DFT results

| Formula | Space group | Theory | Electronic DOS in a window of about ±0.4 eV centered on the Fermi energy [states/eV per atom] | Spin polarisation near the Fermi level [%] | Maximum local spin moment [μ_B] |
|---|---|---|---|---|---|
| NbVZr2Ti4As4 | Amm2 | r2SCAN meta-GGA | 0.609 | 9.21 | 2.004 |